DFT results

LiNi3 (Pm-3m) by hybrid DFT (HSE06) -> net spin moment 0.46 Bohr magnetons per atom
BaP2Pt (P2/m, #10) by DFT-PBEsol -> formation energy per atom -0.95 eV atom⁻¹